Ru$_{3}$Ga (P6$_{3}$/mmc, hexagonal), (0001) surface plane, 6.5 Å slab
functional: GGA-PBE
density of electronic states g(E) within roughly 0.2 eV on either side of the Fermi level: 1.223 states/eV per atom
DOS spin polarization near E$_{F}$: -17.71 %
maximum site-projected spin moment: 0.317 Bohr magnetons

Co$_{2}$NiSi$_{6}$ (Immm, orthorhombic), (100) surface plane, 3.8 Å slab
functional: GGA-PBE
density of electronic states g(E) within roughly 0.2 eV on either side of the Fermi level: 0.527 states/eV per atom

titanium monosilicide (Cmmm, orthorhombic), (010) surface plane, 10.3 Å slab
functional: GGA-PBEsol
density of electronic states g(E) within roughly 0.2 eV on either side of the Fermi level: 0.715 states/eV per atom

rocksalt titanium carbide (Fm$\bar{3}$m, cubic), (110) surface plane, 15.3 Å slab
functional: vdW-DF2
density of electronic states g(E) within roughly 0.2 eV on either side of the Fermi level: 0.335 states/eV per atom

LaMnSi$_{2}$ (Cmcm, orthorhombic), (001) surface plane, 6.0 Å slab
functional: RPBE
density of electronic states g(E) within roughly 0.2 eV on either side of the Fermi level: 0.496 states/eV per atom
DOS spin polarization near E$_{F}$: -31.13 %
maximum site-projected spin moment: 3.135 Bohr magnetons

MoOs (P-6m2), (11-20) surface, 8.3 Å film
functional: GGA-PBE
density of electronic states g(E) within roughly 0.2 eV on either side of the Fermi level: 0.822 states/eV per atom

Ta$_{2}$TiC$_{3}$ (I4/mmm, tetragonal), (001) surface plane, 13.2 Å slab
functional: DFT-LDA
density of electronic states g(E) within roughly 0.2 eV on either side of the Fermi level: 0.328 states/eV per atom

Si$_{3}$C (R3m, rhombohedral), (11$\bar{2}$0) surface plane, 5.1 Å slab
functional: GGA-PBE
density of electronic states g(E) within roughly 0.2 eV on either side of the Fermi level: 0.381 states/eV per atom